Simulation summary

transition-state theory on HSE06-D3(BJ)//r2SCAN+rVV10 (no better than guessing on published processes) run on bare Si(100), with buckled dimers (p(2×2)) versus amorphous HfO2 with 6.7 OH per nm², initial uptake of PCl3 with no inhibitor, precursor at 10 Pa (remark: r2SCAN+rVV10 missed its lab check on sticking probabilities; first steps on ideal surfaces, not a film's selectivity; one patch of a glass that a learned potential made; the limits are for a further step that takes 1 s or no time; this approach missed its lab check on selectivity; uptake on bare Si may be too high) finished: lower limit of log10 of the uptake rate on bare Si over that on HfO2 (600 °C) = 2.6, upper limit of log10 of the uptake rate on bare Si over that on HfO2 (600 °C) = 4.1